{"compound": "F-terminated amorphous HfO₂ (6.7 F nm⁻²)", "system": "butanethiol adsorbed, 1.19 nm² supercell, gas pressure 10 Pa", "method": "transition-state theory on HSE06-D3(BJ)//r²SCAN+rVV10", "remark": "not checked against measurements; includes a rearrangement of the surface; one patch of a glass that a learned potential made; the slab has a lower form", "log10 θeq of the intact molecule at 250 °C, neglecting reactions": -0.5}
{"compound": "methylated amorphous SiO2 (a model of SiOCH), with 2.8 Si-CH3 and 1.4 OH per nm²", "system": "tricarbonyl(2,3-dimethylbutadiene)ruthenium adsorbed on a full inhibitor layer of (dimethylamino)trimethylsilane (bound by SiMe3(NMe2) + H* → SiC3H9* + C2H7N; 0.7 per nm²), 1.45 nm² cell, gas at 10 Pa", "method": "transition-state theory on rev-vdW-DF2//r²SCAN+rVV10", "remark": "not checked against measurements; one patch of a glass that a learned potential made; the slab may have a lower form; with estimated vibrations", "log10 θeq of the intact molecule at 250 °C, neglecting reactions": -10.9}
{"compound": "clean ruthenium (0001) surface", "system": "tetrakis(dimethylamido)hafnium adsorbed on a full inhibitor layer of 1,2,4-triazole (bound by triazole → C2H3N3*; 3.8 per nm²), less one molecule per cell,, 1.57 nm² supercell, gas pressure 10 Pa", "method": "transition-state theory on rev-vdW-DF2//r²SCAN+rVV10", "remark": "not checked against measurements; it binds more strongly between the inhibitors; with estimated vibrations", "log10 θeq of the intact molecule at 250 °C, neglecting reactions": -8.4}
{"compound": "amorphous Si₃N₄ with 4.3 NH₂ and 4.3 NH per 100 Å² of surface", "system": "tris(acetylacetonato)ruthenium adsorbed on a full inhibitor layer of acetic acid (bound by AcOH + NH2* → C2H3O2* + NH3; 4.3 per nm²), 1.16 nm² supercell, gas pressure 10 Pa", "method": "transition-state theory on r²SCAN+rVV10", "remark": "not checked against measurements; crowded by its periodic images; one patch of a glass that a learned potential made; the slab has a lower form; with estimated vibrations", "log10 θeq of the intact molecule at 250 °C, neglecting reactions": -6.9}
{"compound": "Cu₂O(100) with 5.6 bridging OH/nm² (model of native copper oxide)", "system": "tricarbonyl(trimethylenemethane)ruthenium adsorbed on a full inhibitor layer of butylphosphonic acid (bound by BuPO3H2 + OH* → PC4H10O3* + H2O; 5.6 per nm²), 1.43 nm² supercell, gas pressure 10 Pa", "method": "transition-state theory on optB88-vdW//r²SCAN+rVV10", "remark": "not checked against measurements; with estimated vibrations", "log10 θeq of the intact molecule at 250 °C, neglecting reactions": -9.7}
{"compound": "bare W(110)", "system": "bis(cyclopentadienyl)dihydridomolybdenum adsorbed on a full inhibitor layer of acetic acid (bound by AcOH → C2H3O2* + ½ H2; 7.4 per nm²), 1.48 nm² cell, gas at 10 Pa", "method": "transition-state theory on r²SCAN+rVV10", "remark": "not checked against measurements; with estimated vibrations", "log10 θeq of the intact molecule at 250 °C, neglecting reactions": -9.0}
{"compound": "bare TiN(100) surface", "system": "(benzene)(1,3-cyclohexadiene)ruthenium adsorbed on a full inhibitor layer of acetylacetone (enol) (bound by Hacac → C5H7O2* + ½ H2; 3.4 per nm²), 1.78 nm² supercell, gas pressure 10 Pa", "method": "transition-state theory on optB88-vdW//r²SCAN+rVV10", "remark": "not checked against measurements; its electronic state is in doubt; with estimated vibrations", "log10 θeq of the intact molecule at 250 °C, neglecting reactions": -7.6}
{"compound": "clean copper (111) surface", "system": "Hf(NO3)4 adsorbed on a full inhibitor layer of aniline (bound by aniline → C6H6N* + ½ H2; 5.4 per nm²), less one molecule per cell,, 1.48 nm² supercell, gas pressure 10 Pa", "method": "transition-state theory on r²SCAN+rVV10", "remark": "not checked against measurements; with estimated vibrations", "log10 θeq of the intact molecule at 250 °C, neglecting reactions": -10.3}